First-principles data

[r2SCAN+rVV10] Sr3BiP in P21/c: distance to the next valence band = 0.03 eV
[r2SCAN+rVV10] CsBaYCl6 in P-31c, trigonal: distance to the next valence band = 0.00 eV
[r2SCAN+rVV10] Rb2InBr3 in C2/c, monoclinic: distance to the next valence band = 0.00 eV
[r2SCAN+rVV10] ordered Rb0.5K0.5AlBr4 in R-3, rhombohedral: distance to the next valence band = 0.00 eV
[r2SCAN] Sr3Ta2O8 in R-3m, rhombohedral: distance to the next valence band = 0.02 eV
[r2SCAN+rVV10] C5H8ClNO3 in P212121, orthorhombic: distance to the next valence band = 0.00 eV
[r2SCAN+rVV10] C6H12O14P2Zn in P-1, triclinic: distance to the next valence band = 0.03 eV
[r2SCAN+rVV10] Li2AgSbBr6 in R3: distance to the next valence band = 0.49 eV
[r2SCAN+rVV10] CsRb2YCl6 in P21/c, monoclinic: distance to the next valence band = 0.00 eV
[r2SCAN+rVV10] RbLi2TeI in I4mm, tetragonal: distance to the next valence band = 0.12 eV
[r2SCAN] Cu3PSe3S in Cm, monoclinic: distance to the next valence band = 0.00 eV
[r2SCAN+rVV10] Na3AcSb2Se6 in C2/m, monoclinic: distance to the next valence band = 0.11 eV
[r2SCAN] K2Li2HfS4 in C2/m, monoclinic: distance to the next valence band = 0.08 eV
[r2SCAN] LaCdB5O10 in P21/c, monoclinic: distance to the next valence band = 0.00 eV
[r2SCAN] Sr2GaNbO6 in Fm-3m, cubic: distance to the next valence band = 0.00 eV
[r2SCAN] ZnGeAsP in Cc, monoclinic: distance to the next valence band = 0.05 eV
[r2SCAN+rVV10] YAgTe2 in P-421m, tetragonal: distance to the next valence band = 0.16 eV
[r2SCAN+rVV10] antifluorite K2Te: distance to the next valence band = 0.00 eV
[r2SCAN+rVV10] LiTlZnTe2 in C2/m: distance to the next valence band = 0.12 eV
[r2SCAN+rVV10] PbSn2GeTe4 in P2/m, monoclinic: distance to the next valence band = 0.25 eV
[r2SCAN+rVV10] Tl4Tb3TmS8 in R-3m, rhombohedral: distance to the next valence band = 0.78 eV
[r2SCAN] SrBiSbO6 in P-31c, trigonal: distance to the next valence band = 0.00 eV
[r2SCAN+rVV10] C9H5Cl2NO in P2/c, monoclinic: distance to the next valence band = 0.00 eV
[r2SCAN] RbLaTe2O8 in C2/c, monoclinic: distance to the next valence band = 0.01 eV